| Crystal | Space group | Case | Functional | Remark | Electron work function [eV] |
|---|---|---|---|---|---|
| osmium (Os) | P6_3/mmc, #194 | unsupported (11-20) film with a thickness of 1.78 nm, made, number of atomic layers N = 13 | PBEsol on rescaled r2SCAN geometries | this method missed its lab check on elements' work functions; the relaxation wasn't fully converged | 4.88 |